Calculated properties

PET-OMat-S (machine-learned potential) predicts that Nb2SC MAX phase (P63/mmc) has a ΔH_f of -0.8 eV atom⁻¹.
GGA-PBEsol gives tetragonal FeRh4ZnIn2 (P4/mmm, tetragonal) a ΔH_f of -0.3 eV atom⁻¹.
r²SCAN gives monoclinic TiSnPt2S8 (C2/m, monoclinic) a ΔH_f of -0.7 eV atom⁻¹.
LDA predicts that tetragonal HfTaCoSi2 (I-4m2, tetragonal) (remark: doubtful) has a ΔH_f of -0.2 eV atom⁻¹.
r²SCAN gives tetragonal Bi2OS2 (P4/nmm, tetragonal) (remark: doubtful: it includes the strain energy of another functional's geometry) a ΔH_f of -0.8 eV atom⁻¹.
PET-MAD-S 1.6 (machine-learned potential) gives rhombohedral Al2B2P3Sb (R3m, rhombohedral) a ΔH_f of -0.2 eV atom⁻¹.
MACE-MPA-0 (machine-learned potential) gives trigonal Cu5Co7 (P3m1, trigonal) a ΔH_f of 0.1 eV atom⁻¹.
GGA-PBEsol predicts that hexagonal Bi3O (P63/mcm, hexagonal) has a ΔH_f of -0.3 eV atom⁻¹.
rev-vdW-DF2 gives tetragonal Fe5Al4Si (P4/mmm, tetragonal) (remark: doubtful: it includes the strain energy of another functional's geometry) a ΔH_f of -0.4 eV atom⁻¹.
OFR2 gives tetragonal SrPt2GaAl (I-4m2, tetragonal) a ΔH_f of -0.9 eV atom⁻¹.
MS2 gives trigonal Pb3F4Br2 (P-3m1, trigonal) (remark: doubtful: it includes the strain energy of another functional's geometry) a ΔH_f of -1.8 eV atom⁻¹.
HSE predicts that rhombohedral Cd2InBiO6 (R3, rhombohedral) has a ΔH_f of -1.1 eV atom⁻¹.